Computed values

At the the learned potential PET-MAD, at its own relaxed structure and not DFT's level, triclinic S₃Cl₄O₄ in P1 shows a V_0 (MLIP-relaxed structure) of 27.62 Å3/atom, a formation energy from a machine learning potential at its own optimized geometries of -0.646 eV atom⁻¹ and an energy relative to competing phases from a machine-learning potential at its own optimized geometries of 108 meV per atom.

According to r²SCAN, tetragonal Zr₂GeH in I4/mcm has a compression modulus of 138 GPa.

According to r2SCAN+U, triclinic K₃Co₂O₅ in P1 has a density ρ of 3.10 g/cm3 and an energy relative to the most stable decomposition products of 24 meV per atom.

As measured, UB12 (face-centered cubic, Fm-3m) has a density of 5.82 g/cm³ (X-ray density). At the GGA-PBE level, trigonal uranium dodecaboride (UB₁₂) in P3̄m1 shows a density ρ of 5.90 g/cm3, an energy relative to the most stable decomposition products of 119 meV per atom, an E_coh per atom of 6.40 eV atom⁻¹ and a total DOS at the Fermi energy of 0.27 per eV per atom.